{"compound": "clean NiAl(110) slab", "system": "N atom (bonded to 2 C and Ti, and to Al of the surface; one of 2 alike) of intact adsorbed Ti(NMe2)4, surface concentration Γ = 1.08 nm⁻²", "method": "r²SCAN+rVV10", "bonded N–C distance [angstrom]": 1.47, "bonded N–Ti distance [angstrom]": 2.21, "N–Al bond length to the surface [angstrom]": 1.99, "z coordinate relative to the highest non-hydrogen atom of the slab without adsorbate [angstrom]": 2.3}
{"compound": "(0001) face of alpha-phase Al2O3, fluorinated to 15.3 bridging F per nm²", "system": "surface O atom (bonded to 4 Al; 2.1 Å below the surface's top heavy atom; one of 21 alike)", "method": "r²SCAN on r²SCAN+rVV10 geometries", "ground-state Bader charge of O [e]": -1.67, "QTAIM charge of O in the presence of the core hole, including the hole's charge [e]": -0.95}
{"compound": "Al(N(CH3)3)* → Al* + N(CH3)3* on Al/Ir-terminated IrAl(110)", "method": "harmonic transition-state theory on optB88-vdW//rev-vdW-DF2", "remark": "the same calculation in rev-vdW-DF2 missed its lab check on barriers", "log₁₀ of the forward rate constant kf (s⁻¹) at 200 °C": 2.2, "log₁₀ of the forward rate constant kf (s⁻¹) at 300 °C": 4.1, "log₁₀ of the forward rate constant kf (s⁻¹) at 400 °C": 5.5, "base-10 logarithm of the per-site reverse rate constant in s⁻¹ at 300 °C and unit coverages": 7.9}
{"compound": "unmodified copper (111)", "system": "ordered monolayer of the carboxylic acid C5H10O2 (R-COOH → RCOO* + ½ H2, R = butyl), Γ = 4.55 molecules nm⁻², 1/cell", "method": "rev-vdW-DF2", "remark": "this kind of calculation missed its lab check", "monolayer height, measured from the uncoated surface's highest atom to the molecules' highest atom with H omitted [angstrom]": 6.9}
{"compound": "Pca2₁ Hf0.5Zr0.5O2 with 6.25% Cr on cation sites, compensated by vacancies on 1.56% of O sites", "system": "σ = 0, Hf15Zr15Cr2O63 SQS (one configuration), monodomain, direction 1 = longest axis, direction 3 = +P defined from the fluorite structure", "method": "GGA-PBEsol", "remark": "not checked against measurements", "C11 [GPa]": 343, "C22 [GPa]": 372, "C33 [GPa]": 354, "C23 [GPa]": 125, "C13 [GPa]": 107, "C12 [GPa]": 141}
{"compound": "wurtzite aluminum nitride", "system": "Gd on the Al site (Gd_Al), isotropic average, with 1e20 neutral defects per cm³", "method": "r²SCAN + T-matrix and Boltzmann transport", "remark": "this method missed its lab check", "κL (300 K, defect mass perturbation only) [W m⁻¹ K⁻¹]": 127, "κL (300 K, defect IFC perturbation only) [W m⁻¹ K⁻¹]": 174}
{"compound": "the reaction CH2NH* → CH2N* + H* on Ru(10-11)", "method": "harmonic transition-state theory on optB88-vdW//rev-vdW-DF2", "remark": "the same calculation in rev-vdW-DF2 missed its lab check on barriers", "log₁₀ of the forward rate constant kf (s⁻¹) at 200 °C": 2.8, "log₁₀ of the forward rate constant kf (s⁻¹) at 300 °C": 4.7, "log₁₀ of the forward rate constant kf (s⁻¹) at 400 °C": 6.0, "base-10 logarithm of the per-site reverse rate constant in s⁻¹ at 300 °C and unit coverages": 1.3, "log10 of the reactive sticking probability at 300 °C": 0.0}
{"compound": "C solute at the Σ5(310)[001] STGB in bcc Mo", "system": "areal solute density 1/0.78 nm⁻²", "method": "RPBE", "remark": "only its sign in r2SCAN was checked against measurements", "change in ideal work of separation per segregant atom, Rice-Wang thermodynamic model, segregant at its most favourable site on either fracture surface (negative if embrittling) [eV]": -0.26}
{"compound": "amorphous 1:1:2 indium-gallium-zinc oxide", "system": "O atom (bonded to 1 Ga and 2 Zn; 3.45 Å from the defect) at interstitial H (charge -1; as a hydroxyl; nearest metals Zn at 2.4 Å, Ga at 2.6 Å, Ga at 2.7 Å, Zn at 3.0 Å and Ga at 3.0 Å)", "method": "r²SCAN", "remark": "not checked against measurements; a learned potential made the glass; metals trap two of the electrons, and in HSE06 such forms are almost never as stable as charge +1; without the cell's charged background, about 0.2 eV higher per unit of positive charge; with the core hole its sign may differ", "O 1s BE shift (initial state only) vs. mean O BE of the defect-free film [eV]": -0.13, "defect-induced initial-state shift in the O 1s binding energy of the same atom [eV]": -0.05}
{"compound": "polar orthorhombic (Pca21) ZrO2 with C on 3.12% of the cation sites", "system": "no applied stress, one SQS realization with cell contents Zr31CO64", "method": "GGA-PBEsol", "remark": "not checked against measurements", "one third of the trace of the optical dielectric tensor": 5.42}
{"compound": "cubic boron phosphide", "system": "S on the P site (S_P), Δμi = 0 for all elements, relative to the elemental phases", "method": "rev-vdW-DF2 with HSE06 band edges", "remark": "not checked against measurements", "E_form (EF at midgap) [eV]": 1.17, "defect charge state q (EF at midgap) [e]": 1}
{"compound": "clean surface of InGaZnO4 in the amorphous phase", "system": "O atom (bonded to C and Si; O-C 1.41 Å, O-Si 1.69 Å) of intact adsorbed Si(OEt)4, surface concentration Γ = 0.86 nm⁻²", "method": "PBEsol ΔSCF on r²SCAN+rVV10 geometries", "remark": "not checked against measurements; one small patch, and a learned potential made the glass; at best metastable, as a reacted form is lower", "O 1s core-level shift (CLS) referenced to O bonded to C and Si in gas-phase tetraethoxysilane [eV]": -0.55}
{"compound": "gas-phase dissociation CuCp(CNMe) → CuCp + CNMe", "system": "CNMe: methyl isocyanide", "method": "ωB97M-V//ωB97X-D3(BJ)", "remark": "not checked against measurements", "bond dissociation energy D_0 [eV]": 2.01}
{"compound": "solid Os2(C5HF6N2)2(CO)6 (C5HF6N2 has SMILES FC(F)(F)c1cc(C(F)(F)F)[n-]n1)", "system": "crystal of discrete molecules packed in P-421m, 2 f.u. in the primitive cell", "method": "r²SCAN+rVV10//rev-vdW-DF2", "remark": "the same calculation in rev-vdW-DF2 missed its lab check on differences between like compounds; melting and decomposition are ignored", "log10 vapour pressure (Pa) at 25 °C": -7.2, "log10 vapour pressure (Pa) at 50 °C": -5.2, "log10 vapour pressure (Pa) at 100 °C": -2.1, "log10 vapour pressure (Pa) at 150 °C": 0.3, "solid–vapour equilibrium temperature at 1 Torr [K]": 473}
{"compound": "RuCl(CO)3(a) → RuCl(CO)2(a) + CO(a) on the (110) face of CsCl-prototype RuSi terminated by both Ru and Si", "method": "harmonic transition-state theory on rev-vdW-DF2", "remark": "this method missed its lab check on barriers; the saddle has no imaginary mode on a rigid slab", "log₁₀ of the forward rate constant kf (s⁻¹) at 200 °C": 10.6, "log₁₀ of the forward rate constant kf (s⁻¹) at 300 °C": 11.0, "log₁₀ of the forward rate constant kf (s⁻¹) at 400 °C": 11.3, "base-10 logarithm of the per-site reverse rate constant in s⁻¹ at 300 °C and unit coverages": 6.7}
{"compound": "amorphous WO3 with 4.1 × 10¹⁴ OH/cm² (model of W native oxide)", "system": "reaction O-H* + HfCl4 → O-HfCl3* + HCl at a full inhibitor layer of (dimethylamino)trimethylsilane (bound by SiMe3(NMe2) + H* → SiC3H9* + C2H7N; 2.7 per nm²), at a gas pressure of 10 Pa, in a 1.46 nm² simulation cell", "method": "transition-state theory on rev-vdW-DF2//r²SCAN+rVV10", "remark": "not checked against measurements; from a constrained structure, not a true saddle; one patch of a glass that a learned potential made; the true top may be higher; with estimated vibrations", "Arrhenius activation energy of the reaction from the adsorbed state at 250 °C [eV]": 1.79, "decadic logarithm of the rate coefficient in s⁻¹ for reaction out of the adsorbed state at 250 °C": -5.5, "log10 of the probability of reaction per gas-surface collision at 250 °C": -19.7}
{"compound": "gaseous Ta(SiMe3)F4", "system": "name: tetrafluoro(trimethylsilyl)tantalum", "method": "ωB97M-V//ωB97X-D3(BJ)", "energy of the optimised, rearranged cation relative to the vertically ionised molecule [eV]": -2.07, "ΔE_relax (anion, neutral geometry → anion geometry) [eV]": -0.70}
{"compound": "zinc blende cadmium sulfide", "space_group": "F-43m, #216", "system": "Cu on the Cd site (Cu_Cd)", "measured": "CdS (P63mc): defect level above the valence band = 1100 meV (for Cu, acceptor), defect level above the valence band = 1 eV (for Cu, acceptor, Cd site)", "method": "DD-RSH-CAM", "remark": "less sure for a partly filled d or f shell; this method missed its lab check", "charge-state transition level (0/-1) referenced to the VBM [eV]": 2.27, "charge-state transition level (0/-1) under the CBM [eV]": 0.41}
{"compound": "N vacancy near the interface of a SiO2 layer on top of Si3N4", "system": "within a-Si3N4, 6.2 Å beyond interface 2, first shell of 3 Si", "method": "r²SCAN", "remark": "one site in one model; a nearby site is lower; a lower state of another sort isn't counted; the same calculation in HSE06 missed its lab check", "effective correlation energy U_eff at charge state +1 [eV]": 1.26, "effective correlation energy U_eff at charge state 0 [eV]": 1.14}
{"compound": "amorphous 1:3:6 indium-gallium-zinc oxide", "system": "O atom (bonded to 1 In, 2 Ga and 1 Zn; 3.19 Å from the defect) at interstitial H (charge +1; as a hydroxyl; nearest metals Zn at 2.5 Å, Zn at 2.7 Å, In at 2.7 Å, Zn at 2.7 Å and Ga at 2.8 Å)", "method": "LAK on r²SCAN geometries", "remark": "such values missed their lab check; a learned potential made the glass; includes a lasting rearrangement of the glass", "¹⁷O quadrupole coupling C_Q (eQV_zz/h) [MHz]": 2.51}
{"compound": "amorphous 3:1:2 indium-gallium-zinc oxide", "system": "Zn atom (bonded to 4 O; 3.20 Å from the defect) at an O vacancy holding one H (charge +1; as H on metal; the missing O was bonded to 2 In, 1 Ga and 1 Zn; nearest metals Zn at 2.0 Å, In at 2.1 Å, Ga at 2.3 Å, In at 2.5 Å and Zn at 3.2 Å)", "method": "LAK on r²SCAN geometries", "remark": "such values missed their lab check; a learned potential made the glass", "C_Q(⁶⁷Zn) [MHz]": -20.5}
{"compound": "SiO2 (amorphous, dried, strained and exposed Si, free OH: 1.4/nm²)", "system": "C atom (in CO2; bonded to 2 O, and to O of the surface) of reacted CO2 (inserted into a surface Si-O bond), surface concentration Γ = 0.69 nm⁻²", "method": "PBEsol ΔSCF on r²SCAN+rVV10 geometries", "remark": "its lab check passed, but had no case like this; one small patch, and a learned potential made the glass; the surface is metastable, as it has a lower form; other products may be lower; less sure, as electrons probably drifted into a level that the hole pulls down", "EB(C 1s) (adsorbate-free surface E_vac = 0, calibrated to one experimental line) [eV]": 296.16}
{"compound": "amorphous In-Ga-Zn oxide (In:Ga:Zn = 2:1:1)", "system": "O atom (bonded to 1 In and 2 Ga; to 2 In and 2 Ga without the defect; 2.95 Å from the defect) at interstitial H (charge -1; as a hydroxyl; nearest metals In at 2.5 Å, Zn at 2.6 Å, Ga at 2.6 Å, In at 2.6 Å and In at 3.0 Å)", "method": "r²SCAN", "remark": "not checked against measurements; a learned potential made the glass; it may ionize in a larger cell; metals trap two of the electrons, and in HSE06 such forms are almost never as stable as charge +1; includes a lasting rearrangement of the glass; without the cell's charged background, about 0.2 eV higher per unit of positive charge; with the core hole its sign may differ", "O 1s BE shift (initial state only) vs. mean O BE of the defect-free film [eV]": 0.41, "defect-induced initial-state shift in the O 1s binding energy of the same atom [eV]": -0.41}
{"compound": "unpassivated GaAs(110) surface", "system": "etch step HCl(g) → Cl (on 1 Ga) + H (on 1 As) (HCl splitting its H-Cl bond, starting over Ga and As), simulation box with 1.35 nm² in-plane area", "method": "r²SCAN+rVV10", "remark": "charges from the smooth valence density", "net Bader charge on the Ga atom involved in the reaction at the transition state [e]": 0.82, "net Bader charge on the As atom involved in the reaction at the transition state [e]": -0.64, "net Bader charge on the Cl atom involved in the reaction at the transition state [e]": -0.50, "net Bader charge on the H atom involved in the reaction at the transition state [e]": 0.20}